According to transition-state theory on HSE06-D3(BJ)//r²SCAN+rVV10, the reaction Hf(MeCp)2Me(OMe) → Hf(MeCp)2(OMe)* + Me* (opening one of the surface's Si-O bonds; Hf(MeCp)2Me(OMe) = methoxo(methyl)bis(methylcyclopentadienyl)hafnium) on amorphous SiO2 functionalized with 4.1 Si-CH3 groups per square nanometer (1.45 nm² periodic slab, gas held at 10 Pa) (remark: r2SCAN+rVV10 missed its lab check on sticking probabilities; a lower path may exist; may include the release of crowding strain; one patch of a glass that a learned potential made; the slab may have a lower form) has a log10 of the net rate per site in s⁻¹ at 150 °C, ignoring competing reactions of -19.9, a log10 of the net rate per site in s⁻¹ at 250 °C, ignoring competing reactions of -16.9, a log10 of the net rate per site in s⁻¹ at 350 °C, ignoring competing reactions of -14.8 and a log10 of the net rate per site in s⁻¹ at 450 °C, ignoring competing reactions of -13.3. At the r²SCAN with HSE06 band edges level, Mg at the Pb position (MgPb) in PZO (Pbam) (site 4g, CN = 4 (O), d_avg = 2.50 Å) (remark: may be too deep) shows a zero-phonon line for hole capture in charge state -2 of 3.20 eV, a structural relaxation energy after a defect of charge -2 captures a hole of 0.71 eV, a ⟨ħω⟩ (h⁺ capture, initial q = -2) of 46 meV, a classical hole capture barrier (q = -2) of 2.17 eV and a PL FWHM (300 K, hole capture, initial charge -2) of 0.51 eV. At the transition-state theory on optB88-vdW//r²SCAN+rVV10 level, Mo(C6H6)2 adsorbed on a full inhibitor layer of bis(dimethylamino)dimethylsilane (bound by SiMe2(NMe2)2 → SiC6H17N2* + ½ H2; 2.0 per nm²) on pristine Mo(110) (in-plane cell area 1.54 nm²) (remark: not checked against measurements; a structure isn't fully relaxed; with estimated vibrations) shows a molecular desorption activation energy from the local Arrhenius slope at 250 °C of 0.70 eV, a log10(k_des/s⁻¹) for molecular desorption at 150 °C of 8.1, a log10(k_des/s⁻¹) for molecular desorption at 250 °C of 9.7 and a log10(k_des/s⁻¹) for molecular desorption at 350 °C of 10.8. At the rev-vdW-DF2//r²SCAN+rVV10 level, the ligand transfer O* + TiF4 → O-TiF3* + F*, which hands F to a top Zn atom (originally bonded to 3 O) on clean wurtzite ZnO(10-10) surface (1.34 nm² slab cell) (remark: not checked against measurements) shows an E_ads before reaction (negative = bound) of -1.85 eV. According to optB86b-vdW, a 3-layer stack of BN in Ab Bc Ab stacking (stacking written from the bottom layer up, anion sites capitalized) (remark: not checked against measurements) has a valence band maximum with respect to the top-surface vacuum level of -5.999 eV and a conduction band edge E_c relative to the vacuum level on the upper side of -1.643 eV. According to HSE06, an O vacancy holding one H in amorphous In-Ga-Zn oxide (In:Ga:Zn = 1:3:6) (remark: a learned potential made the glass; not checked against measurements; leaves out levels buried in the valence band; some of its traps are shallow in r2SCAN, and may ionise in a larger cell) has a σ(occupied KS defect level) over sites, q = -1 of 0.45 eV. According to r2SCAN, a Ga atom (bonded to 4 O; 3.32 Å from the defect) at interstitial H (charge +1; as a hydroxyl; nearest metals Zn at 2.3 Å, In at 2.7 Å, In at 2.7 Å, In at 2.8 Å and Zn at 3.0 Å) in amorphous InGaZnO4 generated with a cooling rate of 3 K/ps (remark: not checked against measurements; a learned potential made the glass; without the cell's charged background, about 0.2 eV higher per unit of positive charge; with the core hole its sign may differ) has a ΔE_B(Ga 1s, initial state) with respect to the pristine-film Ga average of 0.42 eV and a Ga 1s binding energy shift in the initial-state approximation, relative to the same atom without the defect of 0.01 eV. According to r²SCAN+rVV10, a zero-bias MIM junction of FE Hf0.5Zr0.5O2(001) (Pca2_1) with W(110) on both sides (8 cation planes thick, ordered alloy, bcc W strained to fit the film, abrupt single-domain model, polarization counted from cubic fluorite, with W in place of all the outermost cations and 1 O added for each outermost cation at its top interface) (remark: not checked against measurements) has an interface-averaged electron Schottky barrier in the up-polarized state minus that in the down-polarized state of -0.67 eV, a ΔE (P_up state minus P_down state) of -0.36 J m⁻² and a top-contact voltage for zero energy difference between opposite polarizations, to linear order of 0.34 V. According to ωB97M-V//ωB97X-D3(BJ), the gas-phase fragmentation of precursor ion Sn(O2CH)2⁺ to product ion Sn(O2CH)⁺ and neutral O2CH (remark: not checked against measurements) has an E_diss at 0 K of 1.89 eV. At the HSE06 ΔSCF level, an N atom (bonded to 2 Si at 1.74 to 1.76 Å and 1 Ga at 1.90 Å; 3.0 Å from the defect's centre; 1.1 Å into the amorphous Si3N4 from the interface at the Ga face (0001) of GaN) at an N vacancy (charge +1; 1.4 Å into the GaN from the interface at the Ga face (0001) of GaN) in a stack of polar-oriented GaN with Si3N4 overlayers (remark: atoms' shifts narrowly missed their lab check; one small model of the interface; includes this model's interface dipole) shows a N 1s XPS chemical shift relative to the average binding energy inside defect-free GaN of 0.29 eV. At the r²SCAN+rVV10 level, the reaction Hf-O + H2O → Hf-OH + H-O of one molecule with one Hf-O bond in amorphous-phase HfO2 (saddle-point configuration, one Hf–O bond (2.08 Å) picked for low saddle-point energy, attacked Hf bound to 6 O, leaving O shared by 3 Hf, angles of 106° and 147° with this bond) (remark: a learned potential made the glass; other bonds change too; the attacked bond doesn't fully break) shows a net atomic charge on the attacked Hf (Bader) of 2.66 e, a Bader charge on the leaving O atom of -1.34 e, a Bader charge of the oxygen from the molecule of -1.32 e and a partial charge (Bader) on the transferred H of 0.64 e. At the ωB97M-V//ωB97X-D3(BJ) level, the gas-phase dissociative electron attachment e⁻ + Hf(NMe2)3(OMe) → Hf(NMe2)3 + OCH3⁻ (remark: not checked against measurements) shows a thermochemical reaction threshold ΔE(0 K) of 3.84 eV.